{"compound": "rutile TiO2 supercell (8 formula units) with 1 Mg and 1 W substituting for Ti atoms", "system": "lowest arrangement found, stress-free, space group P1, the ideal rutile cell's axes a ≤ b, single domain at 0 K and fixed strain", "method": "r2SCAN+rVV10 with PBEsol's Born charges and ε∞", "remark": "this method missed its lab check; the cell is polar, so this may be a frozen ferroelectric's response; undoped rutile TiO2 comes out much too soft", "average total (electronic + ionic) dielectric constant": 89.9, "static dielectric constant along a": 89.5, "total (electronic + ionic) dielectric constant along b": 103, "c-axis static dielectric constant": 77.6}
{"compound": "polar orthorhombic (Pca2_1) Hf0.5Zr0.5O2, La on 3.12% of cation sites, Al on 3.12% of cation sites, compensating O vacancies on 1.56% of O sites", "system": "stress-free, one quasi-random Hf15Zr15LaAlO63 cell", "method": "LDA", "average low-frequency dielectric constant at constant strain": 23.1, "ε11^S (static, a = long axis)": 20.8, "static dielectric constant along b at fixed strain": 24.2, "static dielectric constant along the polar c axis at fixed strain": 24.3}
{"compound": "anatase cell of 16 TiO2 units with gallium replacing 1 of the titanium atoms and 1 Li in the interstices", "system": "lowest arrangement found, stress-free, space group C2, the ideal anatase cell's axes a ≤ b, single domain at 0 K and fixed strain", "method": "PBEsol", "remark": "the same calculation in r2SCAN+rVV10 missed its lab check", "average total (electronic + ionic) dielectric constant": 53.9, "static dielectric constant along a": 66.2, "total (electronic + ionic) dielectric constant along b": 66.2, "c-axis static dielectric constant": 29.4}
{"compound": "t-phase HfO2 (space group P42/nmc) with 12.5 cation% Y and 12.5 cation% Ta", "system": "stress-free, one quasi-random Hf24Y4Ta4O64 cell", "method": "PBEsol", "remark": "the same calculation in r2SCAN+rVV10 missed its lab check; the tetragonal cell is distorted, and is tetragonal only on average; functionals disagree widely", "average low-frequency dielectric constant at constant strain": 42.4, "smallest principal static relative permittivity, strain-clamped": 25.9, "ε2^S (static, ε1^S ≤ ε2^S ≤ ε3^S, principal values)": 44.4, "maximum principal value of the clamped static dielectric tensor (constant strain)": 57.0}
{"compound": "monoclinic ZrO2 of space group P21/c doped with Ga at a 6.25% cation-site fraction and F at a 3.12% anion-site fraction", "system": "stress-free, one quasi-random Zr30Ga2O62F2 cell", "method": "LDA", "average low-frequency dielectric constant at constant strain": 19.0, "smallest principal static relative permittivity, strain-clamped": 15.8, "ε2^S (static, ε1^S ≤ ε2^S ≤ ε3^S, principal values)": 20.1, "maximum principal value of the clamped static dielectric tensor (constant strain)": 21.0}
{"compound": "monoclinic Hf0.5Zr0.5O2 of space group P21/c doped with Nb at a 6.25% cation-site fraction and N at a 3.12% anion-site fraction", "system": "stress-free, one quasi-random Hf15Zr15Nb2O62N2 cell", "method": "HSE06", "average low-frequency dielectric constant at constant strain": 18.8, "smallest principal static relative permittivity, strain-clamped": 15.8, "ε2^S (static, ε1^S ≤ ε2^S ≤ ε3^S, principal values)": 19.6, "maximum principal value of the clamped static dielectric tensor (constant strain)": 21.1}
{"compound": "polar orthorhombic (Pca21) Hf0.25Zr0.75O2 with uncompensated vacancies on 4.69% of the O sites", "system": "stress-free, one quasi-random Zr24Hf8O61 cell", "method": "HSE06", "remark": "not checked against measurements", "average low-frequency dielectric constant at constant strain": 23.6, "ε∞ (mean)": 5.16, "ε11^S (static, a = long axis)": 20.6, "static dielectric constant along b at fixed strain": 25.2, "static dielectric constant along the polar c axis at fixed strain": 24.9}
{"compound": "monoclinic (P21/c) ZrO2 with La on 3.12% of the cation sites, Y on 3.12% of the cation sites and compensating vacancies on 1.56% of the O sites", "system": "stress-free, one quasi-random Zr30LaYO63 cell", "method": "HSE06", "average low-frequency dielectric constant at constant strain": 19.7, "smallest principal static relative permittivity, strain-clamped": 17.0, "ε2^S (static, ε1^S ≤ ε2^S ≤ ε3^S, principal values)": 20.6, "maximum principal value of the clamped static dielectric tensor (constant strain)": 21.7}
{"compound": "monoclinic HfO2, space group P21/c, with La on 6.25% and Nb on 6.25% of cation sites", "system": "clamped to the polar phase's (001) plane at 0% biaxial strain, in its own lowest orientation, one quasi-random Hf28La2Nb2O64 cell", "method": "r2SCAN", "remark": "not checked against measurements", "average low-frequency dielectric constant at constant strain": 19.9, "static ε^S33 in the film frame, long axis along the normal and twofold axis in the plane": 16.4, "ε∞ (mean)": 4.69, "smallest principal static relative permittivity, strain-clamped": 16.0, "ε2^S (static, ε1^S ≤ ε2^S ≤ ε3^S, principal values)": 21.4, "maximum principal value of the clamped static dielectric tensor (constant strain)": 22.1}
{"compound": "Hf0.5Zr0.5O2:Ge (Pca2₁, Ge on 3.12% of cation sites)", "system": "stress-free, one quasi-random Zr16Hf15GeO64 cell", "method": "r2SCAN", "average low-frequency dielectric constant at constant strain": 24.1, "ε11^S (static, a = long axis)": 20.3, "static dielectric constant along b at fixed strain": 26.4, "static dielectric constant along the polar c axis at fixed strain": 25.5}
{"compound": "rutile TiO2 supercell (16 formula units) containing 2 interstitial H plus 1 Be substituting for Ti", "system": "lowest arrangement found, stress-free, space group P1, the ideal rutile cell's axes a ≤ b, single domain at 0 K and fixed strain", "method": "r2SCAN+rVV10 with PBEsol's Born charges and ε∞", "remark": "this method missed its lab check; the rutile cell is partly reconstructed; the rutile cell can't hold a distortion that may lower it; the cell is polar, so this may be a frozen ferroelectric's response; undoped rutile TiO2 comes out much too soft", "average total (electronic + ionic) dielectric constant": 129, "static dielectric constant along a": 89.9, "total (electronic + ionic) dielectric constant along b": 99.7, "c-axis static dielectric constant": 196}
{"compound": "perovskite SrTiO3:Ba (4 Ba_Sr per 8 f.u.)", "system": "one quasi-random cell, (001) film clamped to the lattice of LaNiO3, space group P42mc, pseudocubic axes a ≤ b, single domain at 0 K and fixed strain", "method": "r2SCAN+rVV10 with PBEsol's Born charges and ε∞", "remark": "this method missed its lab check; functionals give different forms of the perovskite cell; for one orientation of the dopants; the cell is polar, so this may be a frozen ferroelectric's response; omits the quantum motion that keeps real SrTiO3 non-polar", "average total (electronic + ionic) dielectric constant": 37.6, "out-of-plane ε(0)": 19.2, "static dielectric constant along a": 46.8, "total (electronic + ionic) dielectric constant along b": 46.8, "c-axis static dielectric constant": 19.2}
{"compound": "Lu-substituted m-phase Hf0.5Zr0.5O2 (P21/c) with a Lu cation fraction of 6.25% and a compensating O-vacancy fraction of 1.56%", "system": "clamped to the polar phase's (001) plane at 0% biaxial strain, in its own lowest orientation, one quasi-random Hf15Zr15Lu2O63 cell", "method": "r2SCAN+rVV10", "remark": "not checked against measurements", "average low-frequency dielectric constant at constant strain": 18.2, "static ε^S33 in the film frame, long axis along the normal and twofold axis in the plane": 15.4, "ε∞ (mean)": 4.69, "smallest principal static relative permittivity, strain-clamped": 15.2, "ε2^S (static, ε1^S ≤ ε2^S ≤ ε3^S, principal values)": 19.5, "maximum principal value of the clamped static dielectric tensor (constant strain)": 19.8}
{"compound": "rutile TiO2/SiO2 (101) superlattice", "system": "1 and 3 cation planes in turn, stress-free, space group P21, the ideal rutile cell's axes, single domain at 0 K and fixed strain", "method": "r2SCAN+rVV10 with PBEsol's Born charges and ε∞", "remark": "this method missed its lab check; functionals disagree on how polar it is; the cell is polar, so this may be a frozen ferroelectric's response; undoped rutile TiO2 comes out much too soft", "average total (electronic + ionic) dielectric constant": 155, "out-of-plane εs": 18.7, "static dielectric constant along a": 70.4, "total (electronic + ionic) dielectric constant along b": 374, "c-axis static dielectric constant": 21.3}
{"compound": "polar orthorhombic (Pca2_1) HfO2, La on 6.25% of cation sites, Si on 3.12% of cation sites, compensating O vacancies on 1.56% of O sites", "system": "stress-free, one quasi-random Hf29La2SiO63 cell", "method": "PBEsol", "remark": "a more distorted form of the stress-free polar phase is lower", "average low-frequency dielectric constant at constant strain": 23.7, "ε11^S (static, a = long axis)": 20.3, "static dielectric constant along b at fixed strain": 26.3, "static dielectric constant along the polar c axis at fixed strain": 24.5}
{"compound": "perovskite SrTiO3:Hf (6 Hf_Ti per 8 f.u.)", "system": "one quasi-random cell, stress-free, space group P21, pseudocubic axes a ≤ b ≤ c, single domain at 0 K and fixed strain", "method": "PBEsol", "remark": "the same calculation in r2SCAN+rVV10 missed its lab check; the cell is polar, so this may be a frozen ferroelectric's response; omits the quantum motion that keeps real SrTiO3 non-polar", "average total (electronic + ionic) dielectric constant": 41.5, "static dielectric constant along a": 48.6, "total (electronic + ionic) dielectric constant along b": 44.0, "c-axis static dielectric constant": 32.0}